At the PBEsol level, Ti diffusion in bulk fcc Al (remark: the same calculation in r2SCAN missed its lab check) shows a Ti_Al–V_Al pair migration barrier of 1.58 eV.

At the r2SCAN on HSE06 geometries level, the (Mg<sub>Hf</sub>–Li<sub>i</sub>) defect complex in monoclinic HfO<sub>2</sub> (charge 0, spin 1/2, about C1 symmetry, nucleus: O with 1 Li at 1.97 Å and 3 Hf at 2.08 to 2.25 Å, 2.63 Å from the atom with the most spin) (remark: this charge is never the stable one; in a test radical the isotropic part was over 25% off the all-electron value) shows an isotropic ¹⁷O hyperfine constant A<sub>iso</sub> of -14.4 MHz and a uniaxial hyperfine constant b of the oxygen-17 nucleus (A∥ = a + 2b) of -11.2 MHz.